Computed values

AuNbS2 [P-6m2], (10-11) surface, ending in half a plane of S over S and Nb and, on the other side, ending in half a plane of S over Au / r2SCAN / mean surface energy: 1.11 J/m² / mean tensile surface stress averaged over directions: 1.4 N/m
Sr6Sc2Al4O15 [C2], (100) surface, ending in Sr over O and, on the other side, ending in O over SrScO and Al / r2SCAN / mean surface energy: 1.27 J/m² / mean tensile surface stress averaged over directions: 0.5 N/m
Sc2AsS [R-3m], (10-11) surface, ending in Sc over As and, on the other side, ending in S over Sc / r2SCAN / mean surface energy: 1.22 J/m² / mean tensile surface stress averaged over directions: 0.6 N/m
ordered InSb0.125As0.875 [F-43m], (110) facet, In4SbAs3-terminated, with In4As4 beneath and, on the other side, In4As4-terminated, with In4SbAs3 beneath / r²SCAN+rVV10 / mean surface energy: 0.66 J/m² / mean tensile surface stress averaged over directions: 0.5 N/m
Al2Eu3As4 [C2/c], (001) facet, terminated by a half layer of Eu, with Al beneath / r²SCAN+rVV10 / mean surface energy: 0.81 J/m² / mean tensile surface stress averaged over directions: 0.4 N/m
CsEuBr3 (cesium europium bromide) [Pnma], (010) facet, CsBr-terminated, with Br beneath and, on the other side, Br-terminated, with Eu beneath / r²SCAN+rVV10 / mean surface energy: 0.28 J/m² / mean tensile surface stress averaged over directions: 0.2 N/m
Ru3LuO9 [P21/m], (010) facet, terminated by LuO2.5 (out of LuO3), with 2 O beneath and, on the other side, terminated by 0.5 O (out of LuO3), with 2 O beneath / r2SCAN / mean surface energy: 1.27 J/m² / mean tensile surface stress averaged over directions: 0.2 N/m
Sr3InO [Pm-3m], (110) surface, ending in 2 Sr over SrInO and, on the other side, ending in SrInO over 2 Sr / r²SCAN+rVV10 / mean surface energy: 0.90 J/m² / mean tensile surface stress averaged over directions: 0.5 N/m
Al8ScCa3 [R3m], (10-11) facet, Ca-terminated, with 3 Al, Ca, Al and Sc beneath and, on the other side, Al-terminated, with Ca, 3 Al and Sc beneath / r2SCAN / mean surface energy: 1.04 J/m² / mean tensile surface stress averaged over directions: 1.1 N/m
SnSe5 [C2/m], (40-1) facet, Se-terminated, with Se, Se and Se beneath and, on the other side, Se-terminated, with Se, Sn and Se beneath / r²SCAN+rVV10 / mean surface energy: 0.34 J/m² / filled surface states above valence top: 0.20 eV / mean tensile surface stress averaged over directions: -0.1 N/m
FeLa3O7 [Cmcm], (001) facet, La2O3-terminated, with 2 O beneath and, on the other side, terminated by 2 O, with LaFe beneath / r2SCAN / mean surface energy: 0.93 J/m² / mean tensile surface stress averaged over directions: 0.2 N/m
MoZrP [P-62m], (0001) facet, Mo3P2-terminated, with Zr3P beneath and, on the other side, Zr3P-terminated, with Mo3P2 beneath / r2SCAN / mean surface energy: 2.68 J/m² / mean tensile surface stress averaged over directions: 2.7 N/m